compound & space group & method & calculated least direct gap by G0W0 with spin-orbit coupling [eV] & calculated excess of the least direct gap over the band gap by G0W0 with spin-orbit coupling [eV] \\
\hline
tetragonal Zn2SiSe4 & I-42m & G₀W₀@r²SCAN (with r²SCAN's spin-orbit coupling added) & 3.61 & 0.00 \\
trigonal Rb2SnSb2Se6 & P-3 & G₀W₀@r²SCAN (with r²SCAN's spin-orbit coupling added) & 1.80 & 0.34 \\
NaTc12Br25 & P-1 & G₀W₀@r²SCAN (with r²SCAN's spin-orbit coupling added) & 2.21 & 0.01 \\
monoclinic GaAl2N3 & Cm & G₀W₀@r²SCAN (with r²SCAN's spin-orbit coupling added) & 5.23 & 0.00 \\
tetragonal Ca4Bi2O & I4/mmm & G₀W₀@r²SCAN (with r²SCAN's spin-orbit coupling added) & 1.73 & 0.27 \\
rhombohedral Ba2Ag2Te3 & R-3m & G₀W₀@r²SCAN (with r²SCAN's spin-orbit coupling added) & 2.15 & 0.03 \\
triclinic LaAsSe4 & P-1 & G₀W₀@r²SCAN (with r²SCAN's spin-orbit coupling added) & 1.36 & 0.03 \\
orthorhombic Ca2SiS4 & Pnma & G₀W₀@r²SCAN & 5.34 & 0.00 \\